First-principles data

formula & symmetry & system & theory & remark & surface energy [J/m²] \\
\hline
hexagonal ZrCu₂Sn & P6₃/mmc & (101̄0) face, 11.1 Å thick layer & r²SCAN+SOC & doubtful: it includes the strain energy of another functional's geometry & 1.86 \\
orthorhombic ZrNb₂C₃ & Immm & (010) face, 4.5 Å thick layer & DFT-HSE06 & doubtful: it includes the strain energy of another functional's geometry & 1.76 \\
vacancy-ordered double perovskite Cs2TeCl6 & Fm-3m & (111) surface, 18.1 Å film & optB88-vdW & doubtful: it includes the strain energy of another functional's geometry & 0.18 \\
tetragonal Hf₂ZrNbN₄ & I4̄m2 & (100) face, 9.0 Å thick layer & DFT-PBEsol & - & 1.67 \\
orthorhombic FrNa₂Bi & Pmmn & (100) face, 8.2 Å thick layer & PET-MAD-S 1.6 (machine-learned potential) & - & 0.32 \\
RhAg2F8 & C2/m & (100) surface, 9.6 Å film & r²SCAN-L & doubtful: it includes the strain energy of another functional's geometry & 0.22 \\
rhombohedral TaMo₇ & R3̄m & (101̄0) face, 3.9 Å thick layer & DFT-HSE06 & doubtful: it includes the strain energy of another functional's geometry & 3.27 \\
orthorhombic rubidium pentafluoroantimonate (Rb₂SbF₅) & Cmcm & (001) face, 10.2 Å thick layer & DFT-r2SCAN & - & 0.29 \\
RuNi2Cu2Al5 & P4/mmm & (110) surface, 8.4 Å film & DFT-r2SCAN & - & 1.64 \\
Ca6ZnAl & I4/mmm & (100) surface, 7.9 Å film & DFT-r2SCAN & - & 0.60 \\
hexagonal La₂RhAs₂ & P6₃/mmc & (101̄0) face, 11.0 Å thick layer & DFT-r2SCAN & - & 1.26 \\
Y3Sc2 & R-3m & (11-20) surface, 3.4 Å film & r²SCAN+SOC & doubtful: it includes the strain energy of another functional's geometry & 1.25 \\